Simulation summary

crystal	space group	system	functional	remark	result
single gas-phase pair of neutral Co and W atoms	-	lowest electronic state found, head-on collision, by centre-of-mass energy	scalar-relativistic MP2	not checked against measurements	closest-approach distance at 300 eV 0.844 angstrom
C	Fd-3m, #227	Ga_C at the ISF on the (111) plane, charge -1, relative to its site in the bulk	HSE06 on r2SCAN geometries (VASP)	not checked against measurements	segregation energy in a hexagonally stacked layer 0.3 Å from the fault centre -0.595 eV; segregation energy in a hexagonally stacked layer 1.8 Å from the fault centre -0.271 eV
Mo interstitial in a-HfSiO4	-	charge 0, mean over cells' lowest sites	r2SCAN	a learned potential made the glass; charge or spin leaves the guest in some cells	electrons lost by Mo according to Bader charge analysis 1.20 e; net spin magnetization 3.3 μB
amorphous multicomponent oxide with In, Ga and Zn cations in a mole ratio of 1:4:1	-	O atom (bonded to 2 In and 1 Ga; 2.71 Å from the defect) at an O vacancy (charge +2; the missing O was bonded to 2 In and 1 Ga; nearest metals Ga at 2.2 Å, In at 2.5 Å, In at 2.6 Å, Ga at 3.1 Å and In at 3.4 Å)	LAK on r2SCAN geometries	such values missed their lab check; a learned potential made the glass	¹⁷O QCC (C_Q) 4.60 MHz
the gas-phase dissociative electron attachment e⁻ + NbF4 → NbF3 + F⁻	-	-	r2SCAN-D4//ωB97X-D3(BJ)	not checked against measurements; a ground state's spin is unsure	Eth (thermochemical, 0 K) 2.54 eV
the gas-phase dissociative ionization e⁻ + ZrH2Cl → ZrH2 + Cl⁺ + 2 e⁻	-	-	CCSD(T)//ωB97X-D3(BJ)	not checked against measurements; a structure keeps a stray imaginary mode	Eth (thermochemical, 0 K) 18.30 eV
amorphous SiO2 film surface with an areal OH density of 4.1/nm²	-	reaction O-H* + MoCl5 → O-MoCl4* + HCl at a full inhibitor layer of butanoic acid (bound by nPrCOOH + OH* → C4H7O2* + H2O; 3.4 per nm²), less one molecule per cell,, 1.45 nm² cell	HSE06-D3(BJ)//r2SCAN+rVV10	not checked against measurements; an unconfirmed saddle; one patch of a glass that a learned potential made; the slab has a lower form	transition-state level, with the zero of energy at the separated reactants -0.22 eV; barrier height measured from the adsorbed state 0.98 eV; ΔETS = ETS(with inhibitor) − ETS(without inhibitor), best site on each surface 0.29 eV
P21/c ZrO2 with 9.38% of the cations replaced by Zn, charge-balanced by O vacancies at 4.69% site concentration	-	stress-free, one quasi-random Zr29Zn3O61 cell	r2SCAN	not checked against measurements	energy above the polar orthorhombic phase (Pca2_1) -45.1 meV per formula unit
beta-Ga2O3	C2/m	Si on Ga's site, charge +1, on the Ga site with 4 O at 1.84 to 1.87 Å	r2SCAN	such values missed their lab check, which had only other elements	initial-state Ga 2p BE shift vs. the perfect crystal (avg. of 2 atoms, 3.0 Å from defect center) 0.54 eV; initial-state ΔEB(Ga 2p), defective minus perfect crystal, for a single atom 3.3 Å from the defect centre (lower signed value of 2 site types there) 0.34 eV; gallium 2p initial-state chemical shift in binding energy, referenced to the perfect lattice and averaged over the 4 atoms in the higher-valued of 2 distinct sets lying 3.3 Å from the centre of the defect 0.46 eV
single Ti atom on free-standing ML 1H-WS2 with one empty S column	-	-	rev-vdW-DF2 on r2SCAN+rVV10 geometries	the same calculation in r2SCAN+rVV10 missed its lab check	adsorption energy at the most stable site, relative to the isolated atom (positive = bound) 4.81 eV; energy at the penetration transition state, referenced to the free atom -0.46 eV; most favourable site energy, adatom on the perfect sheet taken as zero -2.64 eV; relative energy of the pass-through transition state (zero: adatom on pristine sheet) 1.71 eV
cyclo[C(CH3)(SiH)CHCHCHCH]* decomposition to adsorbed methylcyclopentadienyl and SiH* over Si-terminated PtSi(011) (indexed with b < a < c)	-	-	optB88-vdW//rev-vdW-DF2	not checked against measurements	energy change of the surface reaction, each species adsorbed on its own 0.15 eV
ZnMe2 adsorbed on hydroxylated monoclinic HfO2(-111), with 2.3 terminal OH and 2.3 bridging OH per nm²	-	coverage 0.76 per nm², intact	ωB97M-V//r2SCAN+rVV10	not checked against measurements	ΔE_ads (negative means binding) -1.15 eV
Cu at the Σ7 (321)[-111] symmetric tilt grain boundary in fcc Ir	-	one solute atom per 0.83 nm²	r2SCAN	this method missed its lab check	segregation energy at the most stable site, relative to a substitutional site in bulk Ir (negative = favorable segregation) -0.16 eV
gas-phase negative ion formation via e⁻ + OsOF2 → OsF2⁻ + O	-	-	ωB97M-V//ωB97X-D3(BJ)	not checked against measurements	Eth (thermochemical, 0 K) 3.03 eV
amorphous Al2O3 film surface with an areal OH density of 7.2/nm²	-	reaction [CH3O3S]* + MoCl5 → Cl* + [CH3O3S]MoCl4 at a full inhibitor layer of methanesulfonic acid (bound by MeSO3H + OH* → CH3SO3* + H2O; 3.6 per nm²), less one molecule per cell,, 1.11 nm² cell, gas at 10 Pa	transition-state theory on r2SCAN+rVV10	not checked against measurements; from a constrained structure, not a true saddle; in the adsorbed product the ligand only bridges to the surface; one patch of a glass that a learned potential made; the slab has a lower form; with estimated vibrations	base-10 logarithm of the per-site net rate in s⁻¹ at 250 °C, assuming no competing reactions -0.3; base-10 logarithm of the per-site net rate in s⁻¹ at 400 °C, assuming no competing reactions 0.4; base-10 logarithm of the per-site net rate in s⁻¹ at 550 °C, assuming no competing reactions 0.4
clean Ru(0001)	-	surface Ru atom (bonded to H and 9 Ru; level with the adsorbate-free surface's top heavy atom; one of 6 alike) beside reacted AsH3 (split into As (on Ru) and 3 × H (on Ru)), coverage 0.99 per nm²	PBEsol ΔSCF on r2SCAN+rVV10 geometries	its lab check passed, but had no case like this; other products may be lower	Ru 3d5/2 core-electron binding energy (CEBE) from EF on a scale anchored to one measured line 279.71 eV; Ru 3d5/2 BE shift from the substrate signal -0.28 eV
Ni2AuSn4	R-3m, #166	-	r2SCAN	-	lattice parameter a (hexagonal setting) 4.238 angstrom; hexagonal lattice constant c 26.601 angstrom
a shorted capacitor of wurtzite AlN (0001) between NiO2-ended LaNiO3(001) electrodes	-	8 cation planes thick, cubic perovskite LaNiO3 strained to fit the film, single domain, at the interface that the polarization points toward	r2SCAN+rVV10	not checked against measurements; an electrode reconstructed; an interface reacted	interface distance d from the film's terminal cations to the electrode's first atomic layer 1.94 angstrom; rumpling of the electrode's first atomic plane 0.75 angstrom; areal charge density σ of the nearer electrode half from Bader analysis -7.37 e/nm²; average net Bader charge of the outermost N in the film -2.37 e; maximum protrusion of film nitrogen beyond the film's outermost cations -0.52 angstrom
the reaction MoO2Cl2(g) + 3 H2(g) → Mo(s) + 2 HCl(g) + 2 H2O(g)	-	-	optB88-vdW//rev-vdW-DF2	this method missed its lab check, putting depositions too far uphill	ZPE-uncorrected reaction energy (electronic energies only) 0.84 eV; ΔG at 200 °C with each gas at 1 bar 1.06 eV; ΔG at 300 °C with each gas at 1 bar 1.03 eV; ΔG at 400 °C with each gas at 1 bar 1.00 eV
clean (001) surface of C54-type TiSi2	-	reaction Hf(NMe2)4 → C8H23HfN4* + H* (by C-H scission; Hf(NMe2)4 = tetrakis(dimethylamido)hafnium), 1.57 nm² cell	r2SCAN+rVV10	not checked against measurements; the slab has a lower form	reaction energy to the adsorbed products, relative to the separated reactants -2.67 eV
saddle point for the gas-phase TiI4 + Al(C2H5)3 → Ti(C2H5)I3 + Al(C2H5)2I ligand-exchange reaction	-	singlet path, step 1 of 2	ωB97X-D3(BJ)	-	distance between the Al and I atoms that become bonded in the reaction 2.80 angstrom; Al-I Mayer bond order (bond formed by the reaction) 0.31
the aqueous reaction H2O2 + S(GeH3)(GeH2OH) → H2O + S(GeH3)(OGeH2OH)	-	undissociated molecules at 1 mol/L in pure water, no explicit solvent	ωB97M-V/C-PCM//B3LYP-D4	checked against only a few measurements	reaction free energy at 25 °C -171.5 kJ mol⁻¹
oxygen vacancy (V_O) close to the interface between amorphous Al2O3 and amorphous InGa3Zn2O8	-	1.2 Å into the amorphous Al2O3 from interface 2, at a site bonded to 3 Al, Fermi level at the VBM of amorphous InGa3Zn2O8, against O2 molecules	HSE06	one site in one model; a nearby site is lower; a lower state of another sort isn't counted; not converged with the cell's size; a lower structure may be missing; not checked against measurements	ΔEf, charge state +2 -2.13 eV
the aqueous cleavage of the Si-Cl bond of SiCl(OH)2-Cl by water	-	3 further explicit waters, in pure water, associative path	r2SCAN-D4/SMD//B3LYP-D4	this method missed its lab check	G(reactant complex) − G(separated reactants) at 25 °C 0.1 kJ mol⁻¹; Gibbs free energy of the first transition state (Si-O bond formation) relative to the separated reactants at 25 °C 35.8 kJ mol⁻¹; ΔG(separated reactants → intermediate adduct) at 25 °C 14.9 kJ mol⁻¹; free energy of the product complex with respect to the isolated reactants at 25 °C -37.2 kJ mol⁻¹